When Li₃AsO₄ (Pmn2₁) ((001) plane strained biaxially by +1.5%) is calculated with DFT (PBE), the calculated E_g^dir is 4.235 eV.

When Na2Al2SiSn (P4mm) is calculated with DFT (PBE), the average volume per atom is 23.3 Å3/atom.

When HfSnPb₂O₆ (P4/mmm) is calculated with DFT-LDA, the average volume per atom is 13.3 Å3/atom.

When a sheet of Sb₂Te₃ is calculated with LAK (remark: without LO-TO splitting), the top zone-centre optical mode is 167 cm-1.

When Cu2GaN2I (I-4m2) is calculated with BLYP, the min. optical phonon freq. at Γ (imag. as negative) is 85.47 cm-1.

When ordered NaCl₀.₇₅Br₀.₂₅ (I4/mmm) is calculated with PW91, the directionally averaged hole effective mass (harmonic mean) is 1.786 mₑ.

When MoWCd₂O₈ (P2) (-1.2% axial strain in the [001] direction) is calculated with PBE+rVV10L (remark: doubtful), the directionally averaged hole effective mass (harmonic mean) is 1.132 mₑ.

We ran DFT (PBEsol) on La-123 (Cu₃LaBa₂O₇) ((001) plane strained biaxially by -1%) and found that its calculated energy gap is 0.00 eV.

When Al₅CuAg₄ (P-6m2) (under 4.5 GPa pressure) is calculated with revPBE, the mean density of states in a window of roughly ±0.2 eV centred on E_F is 0.245 states/eV per atom.

When GaSb (I4mm) (under 1.5 GPa pressure) is calculated with DFT-LDA, the average volume per atom is 23.5 Å3/atom.

We ran DFT (PBE) on VPO5 (C2/c) and found that its calculated energy gap is 1.27 eV.

When NbTaLiAgO₆ (R3) (+1% axial strain in the [0001] direction) is calculated with MACE-MPA-0 (machine-learned potential), the ΔE vs. the undeformed cell is 0.546 meV atom⁻¹ and the axial stress under uniaxial loading (tensile positive) is 1.466 GPa.